Calculated properties

Formula; Space group; System; Theory; Remark; Result
the aqueous cleavage of the B-N bond of B(OH)2-NHSiH3 (a cluster model of SiBN) by water (helped by H3PO4); -; 3 further explicit waters, etchant at 1 mol/L, an alternative to the lowest path found, associative path; PBE0-D3(BJ)/SMD//B3LYP-D4; this method missed its lab check; Gibbs energy barrier at 25 °C (largest rise from the reactants or any minimum reached first) 58.7 kJ/mol
ordered Hf₀.₅Zr₀.₅O₂; Pc, no. 7; F–H complex (F_O–Hᵢ), atomically ordered alloy, global-minimum geometry for each charge state q; DD-r2SCAN; "the pair may not be bound; not checked against measurements"; "lowest principal value of the elastic dipole (positive if it expands the crystal) (charge +2, Fermi level at the valence band top) -2.2 eV; middle principal value of the elastic dipole (positive if it expands the crystal) (charge +2, Fermi level at the valence band top) 4.8 eV; highest principal value of the elastic dipole (positive if it expands the crystal) (charge +2, Fermi level at the valence band top) 7.6 eV"